{"formula": "tetragonal CuFeRh₆", "sg": "P4/mmm", "xc": "r²SCAN", "absorption cross section per unit volume of a small sphere in water from 400 to 700 nm [μm²/μm³]": 8.5, "absorption cross section per unit volume of a small sphere in water from 700 to 1350 nm [μm²/μm³]": 2.0}
{"formula": "orthorhombic UV₂O₈ (uranyl metavanadate)", "sg": "Pnma", "xc": "r²SCAN", "computed E_gap [eV]": 2.5}
{"formula": "orthorhombic CaCoPt₂Si₂", "sg": "Cmmm", "xc": "r²SCAN", "reflectance at 450 nm [%]": 47, "reflectance at 550 nm [%]": 51, "reflectance at 633 nm [%]": 57, "reflectance at 650 nm [%]": 58}
{"formula": "monoclinic BaO₈V₃", "sg": "P2₁/m", "xc": "r2SCAN+U", "bandgap pressure coefficient αP [meV/GPa]": -15.7, "computed change in band gap per unit volumetric strain [eV]": 1.07, "computed V(∂Eg^dir/∂V) [eV]": 1.57, "logarithmic derivative of the magnetic moment with respect to volume": 0.21, "bulk modulus [GPa]": 68.0}
{"formula": "monoclinic C₆H₅OF (fluorophenol)", "sg": "P2₁", "xc": "HSE06", "computed E_gap [eV]": 4.9}
{"formula": "orthorhombic BaAl₂O₄ (barium monoaluminate)", "sg": "Pnma", "xc": "r²SCAN", "C11 [GPa]": 264, "C12 [GPa]": 57.3, "C13 [GPa]": 113, "C22 [GPa]": 406, "C23 [GPa]": 27.4, "C33 [GPa]": 175}
{"formula": "monoclinic Cu₂Ra₂Se₅Th", "sg": "C2/m", "xc": "r2SCAN+rVV10", "principal component of the electric field gradient at the thorium site [×10²¹ V/m²]": -16.8, "(Vxx − Vyy)/Vzz at the Th site": 0.96, "Th quadrupolar coupling constant CQ (absolute value) [MHz]": 1261, "position of the highest-frequency peak in the thorium NQR spectrum [MHz]": 335}
{"formula": "triclinic V₂O₃ (vanadium(III) oxide)", "sg": "P1", "experimental value": "V2O3 (R-3c): formation enthalpy = -1213 kJ/mol (298 K)", "xc": "r2SCAN+U", "formation energy [eV atom⁻¹]": -2.5}
{"formula": "orthorhombic GeSe₂ (germanium diselenide)", "sg": "Fdd2", "xc": "r2SCAN+rVV10", "bulk elastic modulus [GPa]": 21}
{"formula": "tetragonal Ag₂CuSiTe₄", "sg": "I-4", "xc": "r2SCAN+rVV10", "per-atom electron population of the occupied Ag(4d) states": 9.8, "EF-referenced center of mass of the occupied Ag 4d partial DOS [eV]": -4.08, "per-atom electron population of the occupied Cu(3d) states": 9.8, "EF-referenced center of mass of the occupied Cu 3d partial DOS [eV]": -2.42, "per-atom electron population of the occupied Si(3p) states": 2.5, "per-atom electron population of the occupied Te(5s) states": 1.8}
{"formula": "monoclinic Ga₂I₄KTl", "sg": "P2/m", "xc": "r2SCAN+rVV10 shifted to the HSE06 gap", "long-wavelength refractive index": 2.37, "high-frequency relative permittivity": 5.60, "refractive index at a wavelength of 589 nm": 2.58, "long-wavelength Δn": 0.015, "birefringence at 589 nm": 0.020, "direct-transition absorption onset at α = 1 × 10⁴ cm⁻¹ [eV]": 2.59}
{"formula": "BaCaAs2O7", "sg": "P-1", "xc": "r²SCAN", "C24 [GPa]": 0.5, "C25 [GPa]": 7.7, "C26 [GPa]": 3.6, "C34 [GPa]": 9.5, "C35 [GPa]": -11.6, "C36 [GPa]": -1.4}